DFT results

| Formula | Symmetry | System | Method | Remark | VBM depth below vacuum [eV] | experiment |
|---|---|---|---|---|---|---|
| aluminum orthotantalate (AlTaO4) | C2/m | (100) slab, film thickness 11.6 Å | DFT-LDA | - | 7.84 | - |
| (11-20) 2H-carborundum surface | P63mc | 4.6-Å-thick slab passivated with hydrogen | DFT-LDA | - | 5.62 | - |
| (11-20) TiSiC2 surface | P63mc | film thickness 6.3 Å | DFT (PBE) | - | 4.00 | - |
| A-type Lu2O3 | P-3m1 | (0001) surface, 5.8 Å film | DFT (PBE) | - | 6.62 | - |
| (11-20) Ga4AlAs5 surface | R3m | film thickness 6.1 Å | optB88-vdW | - | 5.09 | - |
| gallium monophosphide (GaP) | R-3m | (11-20) slab, film thickness 3.9 Å | PBE+D3(BJ) | - | 5.04 | GaP (F-43m): ionisation energy = 6.01 eV |
| magnesium orthostannate (Mg2SnO4) | Pbam | (010) slab, film thickness 9.8 Å | PBE0@PBE | - | 8.37 | - |
| (11-20) GaInAsSb surface | P3m1 | film thickness 4.3 Å | DFT (PBE) | - | 5.06 | - |
| Ga2TeSe | R3m | sheet, 2 layers | DFT-LDA | doubtful | 4.98 | - |
| (11-20) wurtzite magnesium telluride surface | P63mc | film thickness 11.5 Å | r2SCAN+D4 | - | 6.14 | - |
| (10-10) wurtzite indium monoantimonide surface | - | film thickness 4.0 Å | DFT (PBEsol) | - | 4.85 | InSb (F-43m): ionisation energy = 4.9 eV |
| Zn2GeP2Cl2 | C2 | sheet, 2 layers | PBEsol+D3(BJ) | doubtful | 4.12 | - |